Simulation summary

Ge(111), with one H on each top Ge atom, etch step (*Ge)SiF3 → *GeF + SiF2(g) (SiF2 leaving), 1.25 nm² cell by RPBE//r2SCAN+rVV10 (remark: r2SCAN+rVV10 missed its lab check on desorption) => reaction energy (to the separated products) 2.29 eV, desorption energy of the gaseous product -0.08 eV